Computed values

Q: What does r²SCAN give for BeMg3N2O (P4/mmm, no. 123)?
A: The electron effective mass is 0.28 m_e.

Q: What does GGA-PBEsol give for MgO6PbTi2 (Pmm2, no. 25) (remark: doubtful)?
A: The electron effective mass is 0.92 m_e.

Q: What does LDA give for OsIn3 (P42/mnm)?
A: The electron effective mass is 0.58 m_e.

Q: What does LDA give for ordered Al0.5Ga0.5Se0.5S0.5 (Pm, no. 6)?
A: The electron effective mass is 0.42 m_e.